compound	case	functional	remark	¹⁷O quadrupole coupling C_Q (eQV_zz/h) [MHz]	EFG tensor asymmetry
amorphous InGaZnO4	O atom (bonded to 1 Ga and 2 Zn at 1.81 to 1.97 Å), defect-free, quenched sample 8	DFT-r2SCAN	such values missed their lab check; a learned potential made the glass	6.32	0.30